First-principles data

With r2SCAN+rVV10, we obtain for a Pca2_1 ZrO₂ (111) slab in vacuum (5 cation layers) (polar along c, each face carrying 1 × 2 Cl in place of 1 O per 46 Å²) (remark: not checked against measurements; it may have no barrier to the lower form; only metastable) a cation Bader charge averaged over cation layer 1 (layer 1 at the positive polar face) of 2.63 e, a cation Bader charge averaged over cation layer 2 (layer 1 at the positive polar face) of 2.68 e, a cation Bader charge averaged over cation layer 3 (layer 1 at the positive polar face) of 2.68 e, a cation Bader charge averaged over cation layer 4 (layer 1 at the positive polar face) of 2.68 e and a cation Bader charge averaged over cation layer 5 (layer 1 at the positive polar face) of 2.64 e.
Calculations on a free-standing (010) film of 3 cation layers cut from monoclinic (P21/c) Hf0.5Zr0.5O2 (Hf and Zr in alternate planes, bare) with r2SCAN+rVV10 (remark: not checked against measurements; it may have no barrier to the lower form; only metastable) yield an average Bader charge per cation in cation layer 1 from the higher-E_vac surface of 2.58 e, an average Bader charge per cation in cation layer 2 from the higher-E_vac surface of 2.65 e and an average Bader charge per cation in cation layer 3 from the higher-E_vac surface of 2.58 e.
With r2SCAN+rVV10, we obtain for the 6-cation-layer unsupported (010) slab of polar Pmn2_1 HfO₂ (pristine surface, indexed using lattice parameters 3.4, 5.1 and 3.8 Å) (remark: not checked against measurements) a mean Bader charge of the cations in cation layer 1, counted inward from the surface and averaged over the two faces of 2.60 e, a mean Bader charge of the cations in cation layer 2, counted inward from the surface and averaged over the two faces of 2.65 e and a mean Bader charge of the cations in cation layer 3, counted inward from the surface and averaged over the two faces of 2.66 e.
With r2SCAN+rVV10, we obtain for a free-standing (001) film of 6 cation layers cut from anatase (I41/amd) TiO2 (in-plane lattice relaxed, with areas as cut, bare) (remark: not checked against measurements) a mean Bader charge of the cations in cation layer 1, counted inward from the surface and averaged over the two faces of 2.31 e, a mean Bader charge of the cations in cation layer 2, counted inward from the surface and averaged over the two faces of 2.34 e and a mean Bader charge of the cations in cation layer 3, counted inward from the surface and averaged over the two faces of 2.34 e.
Calculations on a freestanding (101̄0)-oriented α-Al₂O₃ (corundum structure, R3̄c) film 12 cation layers thick (hkl for a 4.8 × 4.8 × 13.0 Å cell, 2 O_ads (peroxo) per 62 Å² cell per side) with r2SCAN+rVV10 (remark: not checked against measurements) yield a mean Bader charge of the cations in cation layer 1, counted inward from the surface and averaged over the two faces of 2.50 e, a mean Bader charge of the cations in cation layer 2, counted inward from the surface and averaged over the two faces of 2.51 e, a mean Bader charge of the cations in cation layer 3, counted inward from the surface and averaged over the two faces of 2.52 e, a mean Bader charge of the cations in cation layer 4, counted inward from the surface and averaged over the two faces of 2.52 e, a mean Bader charge of the cations in cation layer 5, counted inward from the surface and averaged over the two faces of 2.52 e and a mean Bader charge of the cations in cation layer 6, counted inward from the surface and averaged over the two faces of 2.52 e.
With r2SCAN+rVV10, we obtain for a free-standing (11-20) film of 3 cation layers cut from α (corundum, R-3c) Ga2O3 (indexed on a 5.0 × 5.0 × 13.4 Å cell, bare) (remark: not checked against measurements; it may have no barrier to the lower form; only metastable) a mean Bader charge of the cations in cation layer 1, counted inward from the surface and averaged over the two faces of 1.91 e and a mean Bader charge of the cations in cation layer 2, counted inward from the surface and averaged over the two faces of 1.96 e.
Calculations on free-standing wz-GaN(0001) (bulk space group P6_3mc, thickness of 4 cation layers) (2×2 cell, with 1 × (N³⁻ added on the positive face and N³⁻ taken off on the negative face) per 35 Å² cell) with r2SCAN+rVV10 (remark: not checked against measurements) yield a cation Bader charge averaged over cation layer 1 (layer 1 at the positive polar face) of 1.55 e, a cation Bader charge averaged over cation layer 2 (layer 1 at the positive polar face) of 1.61 e, a cation Bader charge averaged over cation layer 3 (layer 1 at the positive polar face) of 1.62 e and a cation Bader charge averaged over cation layer 4 (layer 1 at the positive polar face) of 1.48 e.